First-principles data

crystal & symmetry & theory & remark & CBM effective mass [m_e] \\
\hline
Tl2HfCl2Br4 & C2/m & rev-vdW-DF2 & - & 1.33 \\
TaIrSi (tantalum iridium silicide) & F-43m & WC & - & 0.25 \\
ordered Sn0.5Si0.5STe & P21 & HSE06+D3(BJ) & - & 0.97 \\
Te4Sb3AsCl4 & Cm & SCAN+rVV10 & - & 0.48 \\
BaPdBi2O6 (barium palladium bismuth oxide) & R3 & r2SCAN & - & 1.93 \\
Mg5OTe4 & I-4m2 & r²SCAN+D3(BJ) & doubtful & 0.56 \\
MgZn5CdSe7 & Cm & r²SCAN+rVV10 & - & 0.13 \\
GaAlBAs3 & Imm2 & HSEsol & - & 0.34 \\